Calculated properties

Calculations on Cl incorporated on the P sublattice in zinc-blende gallium(III) phosphide (space group F-43m) (spin state with total moment 1 μB for defect charge +1 and 0 μB for defect charge 0) with DD-r²SCAN (remark: one charge is never the lowest (negative U); such values missed their lab check) yield a relaxation energy in charge state 0, from the equilibrium geometry of charge state +1 of 0.54 eV.

With r²SCAN+rVV10, we obtain for the etch step *OH + *OH → *O + H2O(g) (H2O forming from OH and a neighbouring OH; once the site has reacted with 2 HCl) on bare m-ZrO2(-111) surface (simulation cell with a 1.33 nm² cross-section parallel to the surface) (remark: not checked against measurements; the initial surface may have a lower form) a ΔE to the separated products of 2.86 eV and an energy change of the surface reaction up to the adsorbed products, without desorption of 0.83 eV.

Calculations on TaAl3 (space group I4/mmm) (D022 structure, in uniaxial strain normal to (100), lateral lattice held) with RPBE yield a Cauchy stress at 1.2% tensile strain of 2.81 GPa, a Cauchy stress at 3% tensile strain of 6.73 GPa, a Cauchy stress at 6% tensile strain of 12.5 GPa, a Cauchy stress at 9% tensile strain of 17.2 GPa, a Cauchy stress at 12% tensile strain of 20.9 GPa and a Cauchy stress at 15% tensile strain of 23.7 GPa.

With rev-vdW-DF2 with HSE06 band edges, we obtain for Ni incorporated on the Mg sublattice in ordered Mg0.125Zn0.875Se (space group F-43m) (ordered alloy, chemical potentials referenced to the elemental phases) (remark: not checked against measurements) a formation energy (E_F = E_g/2) of 2.83 eV and a most stable charge state with the Fermi level at midgap of 0.00 e.

With r²SCAN on HSE06 geometries, we obtain for a La–O defect pair (La_Al–O_i) in α-aluminium oxide (charge +1, spin 1/2, about C1 symmetry, nucleus: Al with 6 O at 1.77 to 1.96 Å, 1.78 Å from the atom with the most spin) a ²⁷Al nuclear quadrupole coupling constant (NQCC) of -9.82 MHz and a spin density integrated over the atom's Voronoi cell of -0.003 electrons.

With r2SCAN, we obtain for a Ga atom (bonded to 4 O; to 5 O without the defect; 2.36 Å from the defect) at interstitial H (charge -1; as a hydroxyl; nearest metals Ga at 2.4 Å, Ga at 2.4 Å, In at 2.8 Å, Ga at 2.9 Å and Ga at 3.0 Å) in non-crystalline In–Ga–Zn oxide with [In]:[Ga]:[Zn] = 1:2:1 (remark: not checked against measurements; a learned potential made the glass; it may ionize in a larger cell; metals trap two of the electrons, and in HSE06 such forms are almost never as stable as charge +1; includes a lasting rearrangement of the glass; without the cell's charged background, about 0.2 eV higher per unit of positive charge; with the core hole its sign may differ) an initial-state Ga 1s binding energy relative to the average for gallium in the defect-free film of 0.32 eV and a ΔE_B(Ga 1s, initial state) with respect to the same site in the defect-free cell of 0.37 eV.

With PBEsol on r²SCAN geometries, we obtain for migration of the Re interstitial in HfB2 (hafnium diboride) (space group P6/mmm) (remark: not checked against measurements) an E_m in the (001) plane of 2.80 eV, an E_m (3D) of 3.07 eV, a relative energy of the true interstitial configuration, referenced to the most stable configuration with the atom on a host site of 2.12 eV and a migration barrier for purely interstitial diffusion, without occupying a host lattice site of 0.68 eV.

With TASK, we obtain for an O vacancy near the interface of SiO2 on Si3N4 (model 2) (distance to interface 1 = 2.2 Å, in a-SiO2, Si coordination number 2) (remark: one site in one model; one charge is only metastable; the same calculation in HSE06 missed its lab check) a Fermi level above the amorphous Si3N4 VBM at which charge states +2 and +1 have equal formation energy of -0.28 eV, a Fermi level above the amorphous Si3N4 VBM at which charge states +2 and 0 have equal formation energy of -0.47 eV and a Fermi level above the amorphous Si3N4 VBM at which charge states +1 and 0 have equal formation energy of -0.66 eV.

Calculations on a 5-atom Pd cluster on Al(111) (lowest form found, unreacted with the surface) with r²SCAN+rVV10 (remark: this method missed its lab check; a larger cell may hold a lower, longer shape; rests on an intact structure that is metastable against reacting with the surface; this method wrongly makes the bulk metal magnetic) yield an energy per atom relative to the bulk metal of -0.37 eV.

With HSE06 on r²SCAN geometries, we obtain for a Zn atom (bonded to 4 O; 2.52 Å from the defect) at interstitial H (charge +1; as a hydroxyl; nearest metals In at 2.5 Å, Zn at 2.5 Å, Zn at 2.5 Å, Ga at 2.8 Å and Zn at 3.1 Å) in amorphous InGaZnO4 (a-InGaZnO4) (remark: such values missed their lab check; a learned potential made the glass) a C_Q (e²qQ/h) of ⁶⁷Zn of 13.9 MHz.

Calculations on Ag incorporated on the Si sublattice in zinc-blende Si0.5Ge0.5 (space group F-43m) (an ordered alloy, charge 0, spin 1/2, about Cs symmetry, nucleus: Ge with 3 Si at 2.36 to 2.38 Å and 1 Ag at 2.47 Å, 4.09 Å from the atom with the most spin) with HSE06 (remark: not the lowest state that a search found; not HSE06's ground state; may be spin-contaminated; sensitive to the k-mesh) yield a spin density integrated over the atom's Voronoi cell of 0.145 electrons, an integrated s spin density inside the atomic PAW sphere of 0.012 electrons, a net p-electron spin within the atom's projector augmented-wave sphere of 0.077 electrons and a d-orbital spin population in the atom's PAW sphere of 0.001 electrons.

Calculations on a Cl atom (in Cl3W; bonded to W) of the adsorbed product of the step WCl4* → WCl3* + Cl* (earlier: WCl5 dissociates at its bond to Cl) on bare Rh(111) slab (adsorption density 1.01 nm⁻²) with PBEsol ΔSCF on r²SCAN+rVV10 geometries (remark: not checked against measurements; the product may have lower forms) yield a Cl 2p3/2 binding energy shift relative to Cl bonded to H in gas-phase HCl (work function of the adsorbate-free surface added) of -3.99 eV.